Calculated properties

Compound; Space group; Method; Result
orthorhombic NbO(PO4); Pna21; r2SCAN meta-GGA; "Kurtz–Perry effective second-harmonic generation coefficient d_KP 0.48 pm/V; largest nonlinear optical coefficient d with fundamental and second harmonic polarised in the same direction 0.65 pm/V; Miller's delta 0.021 pm/V"
rhombohedral CdGa4P4S; R3m; r2SCAN meta-GGA; "Kurtz–Perry effective second-harmonic generation coefficient d_KP 34.7 pm/V; largest nonlinear optical coefficient d with fundamental and second harmonic polarised in the same direction 51.7 pm/V; Miller's delta 0.078 pm/V"
orthorhombic BaZnO2; Pna21; r2SCAN meta-GGA; "Kurtz–Perry effective second-harmonic generation coefficient d_KP 4.44 pm/V; largest nonlinear optical coefficient d with fundamental and second harmonic polarised in the same direction 6.63 pm/V; Miller's delta 0.182 pm/V"
monoclinic HgZn2Se3; Cc; r2SCAN meta-GGA; "Kurtz–Perry effective second-harmonic generation coefficient d_KP 49.9 pm/V; largest nonlinear optical coefficient d with fundamental and second harmonic polarised in the same direction 70.4 pm/V; Miller's delta 0.159 pm/V"
tetragonal ZnSnP2; P-4m2; r2SCAN meta-GGA; "Kurtz–Perry effective second-harmonic generation coefficient d_KP 78.1 pm/V; largest nonlinear optical coefficient d with fundamental and second harmonic polarised in the same direction 107 pm/V; Miller's delta 0.087 pm/V"
orthorhombic Ba3B2N4; P212121; r2SCAN meta-GGA; "Kurtz–Perry effective second-harmonic generation coefficient d_KP 0.03 pm/V; largest nonlinear optical coefficient d with fundamental and second harmonic polarised in the same direction 0.04 pm/V; Miller's delta 0.001 pm/V"
Ca2ZnAs2; Cmc21; r2SCAN meta-GGA; "Kurtz–Perry effective second-harmonic generation coefficient d_KP 13.4 pm/V; largest nonlinear optical coefficient d with fundamental and second harmonic polarised in the same direction 29.9 pm/V; Miller's delta 0.024 pm/V"
orthorhombic Cd2ZnSe2S; Cmc21; r2SCAN meta-GGA; "Kurtz–Perry effective second-harmonic generation coefficient d_KP 10.3 pm/V; largest nonlinear optical coefficient d with fundamental and second harmonic polarised in the same direction 19.3 pm/V; Miller's delta 0.079 pm/V"
HfOS; P213; r2SCAN meta-GGA; "Kurtz–Perry effective second-harmonic generation coefficient d_KP 13.9 pm/V; largest nonlinear optical coefficient d with fundamental and second harmonic polarised in the same direction 19.0 pm/V; index of refraction 2.554; Miller's delta 0.083 pm/V"
rhombohedral InAsO3; R3m; r2SCAN meta-GGA; "Kurtz–Perry effective second-harmonic generation coefficient d_KP 2.64 pm/V; largest nonlinear optical coefficient d with fundamental and second harmonic polarised in the same direction 6.24 pm/V; Miller's delta 0.162 pm/V"
CaAg2SiSe4; I222; r2SCAN meta-GGA; "Kurtz–Perry effective second-harmonic generation coefficient d_KP 3.53 pm/V; largest nonlinear optical coefficient d with fundamental and second harmonic polarised in the same direction 4.82 pm/V; Miller's delta 0.016 pm/V"
orthorhombic ordered Mg0.25Zn0.75O; Pmn21; r2SCAN meta-GGA; "Kurtz–Perry effective second-harmonic generation coefficient d_KP 4.73 pm/V; largest nonlinear optical coefficient d with fundamental and second harmonic polarised in the same direction 10.4 pm/V; Miller's delta 0.221 pm/V"
tetragonal AgPN2; I-42d; r2SCAN meta-GGA; "Kurtz–Perry effective second-harmonic generation coefficient d_KP 6.09 pm/V; largest nonlinear optical coefficient d with fundamental and second harmonic polarised in the same direction 8.33 pm/V; Miller's delta 0.066 pm/V"
rhombohedral LaGa3(BO3)4; R32; r2SCAN meta-GGA; "Kurtz–Perry effective second-harmonic generation coefficient d_KP 1.28 pm/V; largest nonlinear optical coefficient d with fundamental and second harmonic polarised in the same direction 1.85 pm/V; Miller's delta 0.093 pm/V"
orthorhombic TbBS3; Pna21; r2SCAN meta-GGA; "Kurtz–Perry effective second-harmonic generation coefficient d_KP 12.0 pm/V; largest nonlinear optical coefficient d with fundamental and second harmonic polarised in the same direction 17.8 pm/V; Miller's delta 0.083 pm/V"
cubic AgBi5S8; F-43m; r2SCAN meta-GGA; "Kurtz–Perry effective second-harmonic generation coefficient d_KP 28.9 pm/V; largest nonlinear optical coefficient d with fundamental and second harmonic polarised in the same direction 39.5 pm/V; index of refraction 3.079; Miller's delta 0.047 pm/V"